[DFT-r2SCAN] S_Al at the (101)[010] symmetric tilt grain boundary in θ-CuAl2, area per solute atom of 0.92 nm² (remark: not checked against measurements; a lower structure of the clean boundary exists): Rice-Wang strengthening energy per solute atom (positive = strengthening, negative = embrittling), solute left at its as-cleaved site = -0.73 eV, change in work of separation per unit area (solute left in its as-cleaved position) = -0.13 J m-2, ΔE_seg,surf vs substitutional site in bulk CuAl2, as-cleaved solute position, negative if bound = -1.20 eV
[r²SCAN+rVV10//rev-vdW-DF2] reaction Al(acac)(CH3)2* → Al(CH3)2* + acac* on Mo(321), acac: acetylacetonate (remark: this method puts whole depositions too far uphill): reaction energy with each species adsorbed separately = 0.00 eV
[r²SCAN + transition-state theory with r²SCAN vibrations] Mo5Si3 (I4/mcm), interstitial silicon (remark: this method missed its lab check on diffusion in compounds): log10 of the defect diffusivity in the basal plane in cm²/s at 300 °C = -13.2
[HSE06 ΔSCF on r²SCAN geometries] amorphous In-Ga-Zn oxide (In:Ga:Zn = 5:1:3), O atom (of a hydroxyl; neighbours Zn at 2.02 Å (which has 4 O), In at 2.30 Å (5 O), In at 2.55 Å (6 O); H at 0.975 Å; 0.97 Å from the defect) at interstitial H (charge -1; as a hydroxyl; nearest metals Zn at 2.6 Å, In at 2.6 Å, Zn at 3.0 Å, In at 3.0 Å and In at 3.2 Å) (remark: a learned potential made the glass; it may ionize in a larger cell; metals trap two of the electrons, and in HSE06 such forms are almost never as stable as charge +1; includes a lasting rearrangement of the glass; without the cell's charged background, about 0.2 eV higher per unit of positive charge): core-electron binding energy shift ΔCEBE of O 1s from the O mean in the defect-free film = 0.59 eV
[harmonic transition-state theory on optB88-vdW//rev-vdW-DF2] the reaction COOH* → CO2* + H* on Al/Sc-terminated Al3Sc(111) (remark: the same calculation in rev-vdW-DF2 missed its lab check on barriers): log10 of the forward rate coefficient in s⁻¹ at 200 °C = 7.2, log10 of the forward rate coefficient in s⁻¹ at 300 °C = 8.3, log10 of the forward rate coefficient in s⁻¹ at 400 °C = 9.1, log10 of the reverse rate constant in s⁻¹ at 300 °C, per site at unit coverages = -0.7
[transition-state theory on optB88-vdW//r²SCAN+rVV10] pristine Ru(0001), octylphosphonic acid adsorbed, 1.57 nm² supercell, gas pressure 10 Pa (remark: not checked against measurements; crowded by its periodic images): common logarithm of the fraction of sites occupied by the intact molecule at equilibrium at 250 °C, disregarding reactions = 0.0
[RPBE + defect scattering theory] MoSi2 (I4/mmm), Sb on Si's site (remark: not checked against measurements; only the initial slope, as a whole at.% may add far less; may not be converged with the cell's size): Δρ0,avg/c in the dilute limit = 15.6 μΩ cm per at.%
[ωB97M-V//ωB97X-D3(BJ)] gas-phase dissociative electron attachment e⁻ + ReO(NMe2) → Re(NMe2) + O⁻ (remark: not checked against measurements): thermodynamic energy threshold E_thr at 0 K = 5.27 eV
[DFT (LDA)] α-In2Se3 bilayer with inward-facing fourfold-coordinated sides along the AcBbA BcCaB → AcBbA CaAbC sliding path, under a normal load of 8 GPa, stacking sequence read from the bottom, uppercase = anion (remark: not checked against measurements; a layer's own planes slip at some shifts, so it may keep its form only by symmetry; the stacking is a saddle in r2SCAN+rVV10 once the layers' own planes may shear): lattice constant a (taken from the isolated layer and kept fixed) = 3.982 angstrom, change in the potential step ΔV = V(vacuum above) − V(vacuum below) = 43.7 mV, switchable 2D polarization (half the absolute change in out-of-plane dipole moment per unit area) = 0.193 pC/m
[ωB97X-D3(BJ)] gaseous Ta(NH2)3⁻, doublet, anion of: triamidotantalum (remark: more diffuse functions might bind the anion more; the ion is at best metastable): Hirshfeld partial charge on tantalum = -0.05 e, least positive Hirshfeld partial charge on an amido (NH2) ligand = -0.34 e, highest Hirshfeld charge on an NH2 ligand = -0.27 e, Hirshfeld spin population on the Ta atom = 0.99, lowest Hirshfeld spin population (Nα − Nβ) of one amido ligand = -0.02, highest amido-group spin population (Hirshfeld) = 0.02
[r²SCAN+rVV10] wurtzite AlN with Y on 25% of the cation sites, with the dopants confined to every second basal plane, stress-free, Al36Y12N48 cell: mean Al charge state from Bader partitioning, positive for electron loss = 2.48 e, mean Y charge state from Bader partitioning, positive for electron loss = 1.94 e, mean N charge state from Bader partitioning, positive for electron loss = -2.34 e
[PBEsol at r²SCAN's lattice] zinc-blende SiGe (F-43m), interstitial F next to interstitial H, an ordered alloy, charge 0, C3v symmetry, local vibrational mode: the 2nd highest of 5, mainly a stretch of Si-F: harmonic vibrational frequency (64-site supercell, single k-point) = 567 cm⁻¹